B6P (space group R-3m, No. 166) was studied in r2SCAN meta-GGA, where its largest principal value of the r2SCAN BTE lattice thermal conductivity tensor at 300 K equals 209.30 W/m-K.
Within r²SCAN+rVV10, ZnGaPS (space group R3m, No. 160) is found to have a largest principal value of the r2SCAN BTE lattice thermal conductivity tensor at 300 K of 35.47 W/m-K.
Within r2SCAN meta-GGA, CaP (space group P-62m, No. 189) is found to have a largest principal value of the r2SCAN BTE lattice thermal conductivity tensor at 300 K of 8.97 W/m-K.
Within r²SCAN+rVV10, RbLiSe (space group P4/nmm) is found to have a largest principal value of the r2SCAN BTE lattice thermal conductivity tensor at 300 K of 2.77 W/m-K and a relative increase in κ_ph at T = 300 K with all elements monoisotopic (r²SCAN including dispersion forces) of 2.3 %.
HfW2O8 (space group C2/m, No. 12) was studied in r²SCAN+rVV10, where its largest principal value of the r2SCAN BTE lattice thermal conductivity tensor at 300 K equals 4.75 W/m-K.
Within r2SCAN meta-GGA, Mg4Se3S (space group R3m, No. 160) is found to have a largest principal value of the r2SCAN BTE lattice thermal conductivity tensor at 300 K of 19.14 W/m-K.
wolframite-type MgWO4 was studied in r2SCAN meta-GGA, where its largest principal value of the r2SCAN BTE lattice thermal conductivity tensor at 300 K equals 10.28 W/m-K.
Within r²SCAN+rVV10, SiTe (space group R3m, No. 160) (temperature: 300) (remark: without scattering by electrons) is found to have a largest principal value of the r2SCAN BTE lattice thermal conductivity tensor at 300 K of 7.33 W/m-K, a directionally averaged lattice thermal conductivity κ_l at 300 K for a monoisotopic composition (Peierls–Boltzmann equation, r2SCAN) of 6.85 W/m-K, a lattice contribution to the thermal conductivity along a at 300 K (Boltzmann transport, r2SCAN functional) of 7.33 W/m-K, a κ_L along b at 300 K (r2SCAN, phonon BTE) of 7.33 W/m-K and a lattice contribution to the c-axis thermal conductivity at 300 K from Boltzmann transport theory at the r2SCAN level of 5.42 W/m-K.
BaMg5Bi4 (space group P-3m1) was studied in r²SCAN+rVV10, where its largest principal value of the r2SCAN BTE lattice thermal conductivity tensor at 300 K equals 1.23 W/m-K.
Within r2SCAN meta-GGA, LuZnPO (space group R-3m) is found to have a largest principal value of the r2SCAN BTE lattice thermal conductivity tensor at 300 K of 7.37 W/m-K.
MgSn2O5 (space group Cmcm, No. 63) was studied in r²SCAN+rVV10, where its largest principal value of the r2SCAN BTE lattice thermal conductivity tensor at 300 K equals 11.56 W/m-K.
Ag2BeGeTe4 (space group I-4) was studied in r²SCAN+rVV10, where its largest principal value of the r2SCAN BTE lattice thermal conductivity tensor at 300 K equals 1.71 W/m-K.
CdAlSbTe (space group Pmn2_1, No. 31) (temperature: 300) was studied in r²SCAN+rVV10, where its largest principal value of the r2SCAN BTE lattice thermal conductivity tensor at 300 K equals 6.56 W/m-K, its directionally averaged lattice thermal conductivity κ_l at 300 K for a monoisotopic composition (Peierls–Boltzmann equation, r2SCAN) equals 5.30 W/m-K, its r2SCAN BTE 4ph share of heat-carrying phonon scattering at T = 300 K equals 17.7 %, its Λ at κ_cum/κ_L = 0.5 (r2SCAN phonon BTE, 300 K) equals 155.9 nm, its lattice contribution to the thermal conductivity along a at 300 K (Boltzmann transport, r2SCAN functional) equals 6.56 W/m-K and its κ_L along b at 300 K (r2SCAN, phonon BTE) equals 4.07 W/m-K.
AuIrSe4 (space group P2/m, No. 10) was studied in r2SCAN meta-GGA, where its largest principal value of the r2SCAN BTE lattice thermal conductivity tensor at 300 K equals 34.26 W/m-K.
Within r2SCAN meta-GGA, Li2CdO2 (space group P-3m1, No. 164) is found to have a largest principal value of the r2SCAN BTE lattice thermal conductivity tensor at 300 K of 7.16 W/m-K.
β-GeS2 was studied in r²SCAN+rVV10, where its largest principal value of the r2SCAN BTE lattice thermal conductivity tensor at 300 K equals 1.69 W/m-K.